compound & system & functional & remark & result \\
\hline
bare (111)-oriented copper surface & ordered monolayer of the phosphonic acid C11H26NO3P (R-PO(OH)2 → RPO3H* + ½ H2, R = 11-aminoundecyl), 4.55 molecules per nm², 1 per cell & rev-vdW-DF2 & - & number of gauche bonds in the tails 0 per cell; mean number of bonds to the surface 2 per molecule; mean bond length from the molecule's O to the surface's Cu 2.06 Å \\
gaseous triaz⁺ & cation of: the neutral radical of the 1,3-diisopropyltriazenido ligand & ωB97M-V//ωB97X-D3(BJ) & - & ground-state spin multiplicity 1 \\
bare Ru(0001) & RuO4 adsorbed on a full inhibitor layer of hexafluoroacetylacetone (enol) (bound by Hhfac → C5HO2F6* + ½ H2; 2.5 per nm²), less one molecule per cell,, 1.57 nm² cell & rev-vdW-DF2//r²SCAN+rVV10 & not checked against measurements & molecular adsorption energy (negative if bound) -4.00 eV \\
reaction Ti(N(CH3)2)2Cl2* + Al* → Ti(N(CH3)2)2Cl* + AlCl* on Al-terminated γ-TiAl(110) & - & r²SCAN+rVV10//rev-vdW-DF2 & the same calculation in rev-vdW-DF2 missed its lab check; the slab's lower magnetic state isn't used & activation barrier from the separately adsorbed reactants 0.45 eV \\
the reaction RuCl2(CO)3* → RuCl2(CO)2* + CO* on Al-terminated RuAl(100) & - & rev-vdW-DF2 & it probably has a faster way to split & Ru-C distance in the transition state (breaking bond) 2.59 Å; magnitude of the transition state's imaginary frequency (rigid slab) 62 cm-1; net Bader charge on the adsorbate in the transition state -2.93 e; zero-point correction to the forward barrier -0.02 eV \\
unsupported 8-cation-layer (011) slab cleaved from ferroelectric o-Hf0.5Zr0.5O2 (Pca21) & polar axis c, Hf and Zr in alternate planes, with 3 NH3 taken up on each face per 37 Å² cell & r²SCAN+rVV10 & not checked against measurements; some molecules are loosely bound and turn easily; sensitive to the arrangement of H & vacuum level at the polarization's positive face minus that at its negative face -0.93 eV \\
Ni(PF3)/NiSi(010) (Ni/Si-terminated, axis convention b < a < c) & - & rev-vdW-DF2 & - & shortest bond from adsorbate Ni to surface Si 2.20 Å; shortest bond from adsorbate Ni to surface Ni 2.44 Å; Ni-P bond length within the adsorbate 2.07 Å; F-P bond length within the adsorbate 1.58 Å \\
amorphous Al2O3 with 7.2×10¹⁴ OH/cm² & reaction O-[C3H9Si]* + MoOCl4 → O-MoCl4(O[C3H9Si])* at a full inhibitor layer of (dimethylamino)trimethylsilane (bound by SiMe3(NMe2) + H* → SiC3H9* + C2H7N; 2.7 per nm²), 1.11 nm² cell & rev-vdW-DF2//r²SCAN+rVV10 & not checked against measurements; an unconfirmed saddle; one patch of a glass that a learned potential made; the slab has a lower form & transition-state energy (relative to the separated reactants) 1.02 eV; activation barrier (from the adsorbed state) 1.63 eV \\
Gd-substituted Ga0.75Sc0.25N in the zinc blende structure, with a Gd cation site fraction of 16.7% & stress-free, one quasi-random Ga28Sc12Gd8N48 cell & LDA & the same calculation in HSE06 missed its lab check; 4f levels left out & calculated band gap (counting any defect levels) 2.1 eV \\
layered hexagonal phase of GaN containing calcium at 4.17% and titanium at 4.17% of the cation sites, constrained to stay flat & stress-free, one quasi-random Ga44Ca2Ti2N48 cell & r²SCAN+rVV10 & - & effective coordination number of Ga 3.6; mean bond length of Ga 1.951 Å; effective coordination number of Ca 4.6; mean bond length of Ca 2.240 Å; effective coordination number of Ti 4.2; mean bond length of Ti 1.979 Å \\
hexagonal GaN & gallium-site lead & DD-RSH-CAM & this charge state isn't settled & distance from the Pb atom to its nearest neighbour, N (charge +1) 2.11 Å; displacement of the Pb atom from the lattice site (charge +1) 0.01 Å; distance from the Pb atom to its nearest neighbour, N (charge -1) 2.24 Å; displacement of the Pb atom from the lattice site (charge -1) 0.17 Å \\
a-Si3N4 with 4.3 NH2/nm² and 4.3 NH/nm² & reaction HCOOH → O2CH* + H* (by O-H scission, opening one of the surface's Si-N bonds), 1.16 nm² cell, gas at 10 Pa & transition-state theory on rev-vdW-DF2//r²SCAN+rVV10 & this method missed its lab check on sticking probabilities; its edge-sharing tetrahedra may be unusually reactive; one patch of a glass that a learned potential made; the product can fall back, so it assumes a further step that takes 1 s; the saddle may be that of another motion; the slab has a lower form; with estimated vibrations & log10 of the net rate per site in s⁻¹, ignoring competing reactions (150 °C) -4.1; log10 of the net rate per site in s⁻¹, ignoring competing reactions (250 °C) -5.9; log10 of the net rate per site in s⁻¹, ignoring competing reactions (350 °C) -7.0; log10 of the net rate per site in s⁻¹, ignoring competing reactions (450 °C) -7.9 \\
product complex of the gas-phase reaction RuCp2 + SiCl(OSiH3)3 → RuCpCl + Si(OSiH3)3(cyclo[CHCHCHCHCH]) & singlet; second reactant: a molecular model of a chloride; surface modeled: silica & ωB97X-D3(BJ) & - & entropy at 298 K and 1 bar relative to the separated reactants -197.1 J/(mol K); Ru-Si distance (additional bond between the two reactants) 2.20 Å; Ru-Si Mayer bond order (additional bond between the two reactants) 0.75; Ru-H distance (shorter additional bond between the two reactants) 1.71 Å; Ru-H Mayer bond order (shorter additional bond between the two reactants) 0.40; Ru-H distance (longer additional bond between the two reactants) 1.72 Å \\
gas-phase ion-pair formation e⁻ + BMe2(SMe) → BMe2⁺ + SMe⁻ + e⁻ & - & ωB97M-V//ωB97X-D3(BJ) & not checked against measurements & thermochemical threshold energy at 0 K 8.66 eV \\
amorphous SiO2 with 4.1×10¹⁴ OH/cm² & bis(ethylbenzene)molybdenum adsorbed on a full inhibitor layer of acetic acid (bound by AcOH + OH* → C2H3O2* + H2O; 3.4 per nm²), less one molecule per cell,, 1.45 nm² cell & HSE06-D3(BJ)//r²SCAN+rVV10 & not checked against measurements; a structure isn't fully relaxed; one patch of a glass that a learned potential made; the slab has a lower form & molecular adsorption energy (negative if bound) -0.72 eV \\
gas-phase reaction TiCl4(NMe3) → TiCl4 + NMe3 & - & a collision-limit estimate on PBE0-D3(BJ) & not checked against measurements & log10 of an upper bound on the high-pressure rate constant in s⁻¹ (200 °C) 11.6; log10 of an upper bound on the high-pressure rate constant in s⁻¹ (300 °C) 12.8 \\
gaseous Mo(Si(OSiH3)3)Cl4 & - & ωB97M-V//ωB97X-D3(BJ) & - & ground-state spin multiplicity 2 \\
atomic Si adsorbed on Rh(111) precovered with 7.9 CO per nm² & 1.01 nm² cell & rev-vdW-DF2 & this method missed its lab check on clean surfaces & formation energy (against SiH4(g) and H2(g)) -0.91 eV; change in adsorption energy from the clean surface (positive if weaker) 0.58 eV \\
the gas-phase reaction MoF6 + Si(NH2)4 → Mo(NH2)F5 + SiF(NH2)3 & second reactant: a molecular model of an amino group; surface modeled: silicon nitride & transition-state theory with Eckart tunneling on ωB97M-V//ωB97X-D3(BJ) & not checked against measurements & log10 of the reaction probability per collision (100 °C, high-pressure limit) -8.4; log10 of the reaction probability per collision (200 °C, high-pressure limit) -7.9; log10 of the reaction probability per collision (300 °C, high-pressure limit) -7.6; log10 of the reaction probability per collision (400 °C, high-pressure limit) -7.4 \\
B-substituted wurtzite Al0.75Sc0.25N (8.33% cation-site substitution) & (0001) film at -1% biaxial strain, one quasi-random Al32Sc12B4N48 cell, uniform polarization reversal through the layered hexagonal structure & r2SCAN & the same calculation in r2SCAN+rVV10 missed its lab check; real films switch at far lower fields & intrinsic coercive field from the path's steepest slope (forward) 23.9 MV/cm; intrinsic coercive field from the path's steepest slope (backward) 25.8 MV/cm \\
aqueous cleavage of the Si-O bond of SiF2-O in the ring SiF2O(SiH2O)4 (a cluster model of SiO2) by water (helped by H3PO4) & 3 further explicit waters, etchant at 1 mol/L, associative path & LC-ωPBE-D3(BJ)/SMD//B3LYP-D4 & this method missed its lab check; the change with temperature is unreliable & log10 of the Eyring rate per bond in s⁻¹ (80 °C, 1 mol/L of etchant) 2.4; log10 of the Eyring rate per bond in s⁻¹ (160 °C, 1 mol/L of etchant) 2.1 \\
F on O's site in amorphous In-Ga-Zn oxide (In:Ga:Zn = 3:2:1) & at an O site originally bonded to Ga at 1.82 Å, Zn at 1.88 Å, In at 2.14 Å, Fermi level at the conduction band minimum, against ½F2 and ½O2 & HSE06 (relaxed in HSE06) & a learned potential made the glass; not checked against measurements; one site in one model & formation energy (charge +1) -0.89 eV; formation energy (charge -1) 0.75 eV \\
amorphous SiBCN with 8% H (modelled as Si28B24N54C8H10) & reaction B-C + H2O → B-OH + H-C of one molecule with one B-C bond, at the bond with the lowest transition state found & r²SCAN on r²SCAN+rVV10 geometries & barely checked against measurements; the glass is a bond-switching model; this glass's gap and easiest reactions may be those of defects; probably about 0.2 eV too low, to judge by coupled cluster on molecules; the molecule may have easier ways to react & activation barrier (from the molecule's lowest state beside the bond) 0.98 eV \\
BMe3 adsorbed on a free monolayer of MoS2 & coverage 0.72 per nm², intact & r²SCAN+rVV10 & - & deformation energy of the surface 0.00 eV; deformation energy of the adsorbate 0.02 eV; interaction energy of the deformed adsorbate and surface -0.38 eV; nonlocal dispersion term of the adsorption energy -0.28 eV \\